Crystal	Symmetry	Method	Result	experiment
Mg3SbBr3	Pm-3m	a fit to the RPA's screening (on r2SCAN's bands)	inverse screening length μ 1.16 Å⁻¹	-
Rb2OSeCl4	Cmcm	r2SCAN+rVV10	volume 27.9 Å^3/atom	-
HgS	P6_3/mmc	DFT (PBE)	net magnetic moment μ 0.00 μ_B/atom	-
POI3	Pnma	PBE+D3	calculated density 4.21 g/cc	-
ScFeSrO4	P2_1/m	r2SCAN+U+rVV10	net magnetic moment μ 0.00 μ_B/atom	-
FePd3	P63/mmc	DFT (r2SCAN)	maximum magnetic moment on an individual atom 3.58 μB; magnetization 0.87 T; Fermi-level spin polarization magnitude 53 %; FM stabilisation energy against the most favourable competing order 117 meV per magnetic atom	FePd3 (Cu3Au type, Pm-3m): saturation moment per atom 1.09 μB (0 K, ordered state); FePd3 (ordered, Pm-3m): ordered moment 3.1 μB (for Fe)
In2CuPd2Tb	P-3m1	DFT (PBE)	volume 19.0 Å^3/atom	-
KMnTe2	I-4m2	DFT (r2SCAN)	maximum magnetic moment on an individual atom 4.15 μB; magnetization 0.35 T; Fermi-level spin polarization magnitude 100 %; FM stabilisation energy against the most favourable competing order 33 meV per magnetic atom	-
VCsN2	Fd-3m	r2SCAN+rVV10, Reuss's bound at 300 K	r2SCAN-calculated K_Reuss at 300 K 116.6 GPa	-
Cs3HoO3	C2/m	DFT (r2SCAN)	heat of formation -2.13 eV/atom	-
VMnO4	Imma	r2SCAN+U	calculated density 4.46 g/cc	-
Y2Zn17	R-3m	DFT (r2SCAN)	calculated density 7.29 g/cc; formation energy ΔEcp relative to the most competing phases -22 meV atom⁻¹; cohesive energy 2.03 eV/atom; total DOS at the Fermi energy 0.21 per eV per atom	-